tetragonal Rh₂CoSn (space group I4/mmm) by PBEsol+DMFT → largest lasting moment of a d shell in the paramagnet 1.772 μB, largest instantaneous moment of a d shell 1.952 μB
orthorhombic Mo₃VS₄Se₄ (space group Imm2) by PBEsol+DMFT → largest lasting moment of a d shell in the paramagnet 0.296 μB, largest instantaneous moment of a d shell 1.813 μB
monoclinic K₂Mn₃S₄ (space group P2/c) by PBEsol+DMFT (remark: not the ground state) → largest lasting moment of a d shell in the paramagnet 4.741 μB, largest instantaneous moment of a d shell 4.768 μB
orthorhombic V₂O₅ (space group Pmmn), iron atom occupying a vanadium lattice site, 1 out of 8 by PBEsol+DMFT → largest lasting moment of a d shell in the paramagnet 2.615 μB, largest instantaneous moment of a d shell 2.919 μB
geikielite (MgTiO₃) (space group R3̄), (101̄1)-oriented surface, t_film = 4.2 Å by PBEsol+DMFT → largest lasting moment of a d shell in the paramagnet 0.000 μB, largest instantaneous moment of a d shell 1.164 μB
Ba3NiO4 (space group R-3c) by PBEsol+DMFT → largest lasting moment of a d shell in the paramagnet 1.883 μB, largest instantaneous moment of a d shell 1.926 μB
inverse Heusler Mn₂CoAl, zirconium atom occupying an aluminum lattice site, 1 out of 8 by PBEsol+DMFT → largest lasting moment of a d shell in the paramagnet 2.570 μB, largest instantaneous moment of a d shell 2.981 μB
trigonal NbB₂ (space group P3̄m1), selenium atom occupying a boron lattice site, 1 out of 36 by PBEsol+DMFT → largest lasting moment of a d shell in the paramagnet 0.102 μB, largest instantaneous moment of a d shell 1.692 μB